Simulation summary

HISS gives V_O with added S near the a-HfO₂/a-In₂O₃ interface (in the amorphous HfO₂, 2.0 Å away from interface 1) (remark: one site in one model; one charge is only metastable; the same calculation in HSE06 missed its lab check) a defect level (+4/+3) above EV of a-In₂O₃ of 3.42 eV.